Simulation summary

We ran r2SCAN+rVV10 on TlAgTe (space group Pnma) and found that its net magnetization is 0.00 μ_B/atom.

We ran r²SCAN on yttrium rhodium boride (YRh$_{2}$B) (space group P6$_{2}$22) and found that its net magnetization is 0.00 μ_B/atom.

When thorium nickel carbide (Th$_{2}$NiC$_{3}$) (space group Immm) is calculated with r²SCAN, the net magnetization is 0.00 μ_B/atom.

We ran r2SCAN+rVV10 on lutetium actinium chloride (LuAcCl$_{6}$) (space group C2) and found that its net magnetization is 0.00 μ_B/atom.

When HgSc2Se4 (space group Fd-3m) is calculated with r2SCAN+rVV10, the net magnetization is 0.00 μ_B/atom.

We ran r²SCAN on rubidium silver carbide (Rb$_{2}$AgC$_{3}$) (space group R3m) and found that its net magnetization is 0.00 μ_B/atom.

We ran vdW-DF-cx on La$_{2}$GeBr$_{2}$ (space group R$\bar{3}$m) and found that its net magnetization is 0.00 μ_B/atom.

We ran r²SCAN on LiCa$_{4}$B$_{3}$N$_{6}$ (space group Im$\bar{3}$m) and found that its net magnetization is 0.00 μ_B/atom.